First-principles data

Calculations on BaSrCu₄O₄ (I-4m2) with DFT (PBE) yield a highest Γ-point phonon frequency of the simulation cell of 569.8 cm⁻¹ and an alloy formation enthalpy from the I41/amd parent compounds SrCu₂O₂ and BaCu₂O₂ of 6.640 meV atom⁻¹.

With DFT (PBEsol), we obtain for Cu₂AlGaS₄ (I-4) a highest Γ-point phonon frequency of the simulation cell of 431.5 cm⁻¹ and an alloy formation enthalpy from the I-42d parent compounds CuAlS₂ and CuGaS₂ of 1.279 meV atom⁻¹.

With DFT-LDA, we obtain for GaAlSbAs (R3m) a highest Γ-point phonon frequency of the simulation cell of 338.5 cm⁻¹.

With PET-MAD-S 1.6 (machine-learned potential), we obtain for SrHF (F-43m) a highest Γ-point phonon frequency of the simulation cell of 958.8 cm⁻¹ and an alloy formation enthalpy from the Fm-3m parent compounds SrF₂ and SrH₂ of 1.812 meV atom⁻¹.

With GFN1-xTB (tight binding), we obtain for InAl3AsP3 (Cm) a highest Γ-point phonon frequency of the simulation cell of 414.3 cm⁻¹.

With rev-vdW-DF2, we obtain for Nb₆AlAu (Pm-3) a highest Γ-point phonon frequency of the simulation cell of 282.2 cm⁻¹.

With DFT (r2SCAN), we obtain for zinc-blende SiGe (F-43m) a highest Γ-point phonon frequency of the simulation cell of 417.1 cm⁻¹ and a mixing enthalpy (reference states: Ge and Si, both in space group Fd-3m) of 22.72 meV atom⁻¹.

Calculations on VNbO₅ (C2/m) with MACE-MPA-0+D3(BJ) (machine-learned potential) yield a highest Γ-point phonon frequency of the simulation cell of 956.3 cm⁻¹.

Calculations on KH₂OCl₃ (Pc) with MACE-MPA-0 (machine-learned potential) yield a highest Γ-point phonon frequency of the simulation cell of 3552 cm⁻¹.

Calculations on ZnCdAl₄O₈ (Amm2) with SevenNet-0 (machine-learned potential) yield a highest Γ-point phonon frequency of the simulation cell of 701.1 cm⁻¹ and an alloy formation enthalpy from the Cmcm parent compounds ZnAl₂O₄ and CdAl₂O₄ of 4.888 meV atom⁻¹.

Calculations on B1 PbSe with rSCAN yield a highest Γ-point phonon frequency of the simulation cell of 83.54 cm⁻¹.

With DFT (PBEsol), we obtain for Ti3SnO8 (P3m1) a highest Γ-point phonon frequency of the simulation cell of 996.8 cm⁻¹.